A (111) film of AuGa2 (about 10 Å thick, with In for the outermost Ga) was studied in DFT-PBEsol, where its work function equals 4.0 eV.
Within HSE03, the (101) face of Hf5AlPb2 (space group I4/mcm) (4.9-Å-thick slab) is found to have a work function of 4.2 eV.
Within DFT-HSE06, the (110) surface of Mg5ZnGa4 (space group P4/mmm) (4.7 Å film) (remark: doubtful) is found to have a work function of 4.0 eV.
A (10-10) thin film of Zr3CoNi2Al3 (slab thickness of about 12 Å, indexed in the ordered cell, Ni atoms nearest the surface replaced with Fe) was studied in DFT-r2SCAN (remark: doubtful), where its work function equals 3.7 eV.
The (110) face of Mg3TaPd4 (space group P4/mmm) (6.2-Å-thick slab) was studied in HSE12s, where its work function equals 4.0 eV.
The (100) face of Pd8SbSe2 (space group C2/m) (13.9-Å-thick slab) was studied in DFT-HSE06, where its work function equals 4.8 eV.
Within optB88-vdW, the (110) surface of LaYGa2 (space group P4/mmm) (15.3 Å film) is found to have a work function of 3.4 eV.
A (100) thin film of LaZnGa3 (about 9 Å thick, with indium in place of the outermost gallium) was studied in DFT-r2SCAN, where its work function equals 4.1 eV.
The (100) face of HfVGa (space group P4/nmm) (7.4-Å-thick slab) was studied in DFT-HSE06, where its work function equals 3.8 eV.
Within r2SCAN+rVV10, the (100) face of Y3AsS2 (space group Immm) (5.9-Å-thick slab) is found to have a work function of 2.8 eV.
A sheet of Nb2MoS6 was studied in DFT-PBEsol, where its work function equals 6.1 eV.
Within DFT-r2SCAN, the (100) face of PtAuCuIn (space group I-4m2) (8.0-Å-thick slab) is found to have a work function of 4.4 eV.
The (100) face of Sr2RuCuO6 (space group I4/m) (5.2-Å-thick slab) was studied in DFT-PBEsol (remark: doubtful), where its work function equals 4.6 eV.
Within DFT-PBEsol, the (001) face of ZrBi (space group P213) (5.8-Å-thick slab) is found to have a work function of 4.4 eV.
Within DFT-r2SCAN, the (110) face of Hf2MoIn (space group P4/mmm) (7.2-Å-thick slab) is found to have a work function of 4.5 eV.
The (110) surface of PaO2 (space group Fm-3m) (9.5 Å film) was studied in r2SCAN+SOC, where its work function equals 2.2 eV.
The (11-20) surface of Pd2CuIn (space group P3m1) (7.3 Å film) was studied in DFT-r2SCAN, where its work function equals 4.4 eV.
Within DFT-r2SCAN, the (100) surface of Sc2MoSi2 (space group P4/mbm) (13.3 Å film) is found to have a work function of 3.7 eV.
The (101) face of CoPt (space group I41/amd) (10.0-Å-thick slab) was studied in DFT-PBEsol, where its work function equals 5.0 eV.
The (110) surface of Fe2CoPtB2 (space group Fmm2) (7.4 Å film) was studied in HISS (remark: doubtful: the run may have ended in a false, metastable or unconverged electronic or spin state), where its work function equals 4.5 eV.
Within MS1, the (010) surface of Pt2B (space group Fddd) (10.7 Å film) is found to have a work function of 5.4 eV.
Within DFT-HSE06, a (0001) thin film of iron (about 8 Å thick, with indium in place of the outermost iron) (remark: doubtful) is found to have a work function of 2.8 eV.
Within r2SCAN+D3(BJ), the (11-20) face of Ti3VAl2N2 (space group P3m1) (5.9-Å-thick slab) is found to have a work function of 3.4 eV.
Within DFT-HSE06, the (110) face of Au5Sn4 (space group I4/m) (14.4-Å-thick slab) is found to have a work function of 4.4 eV.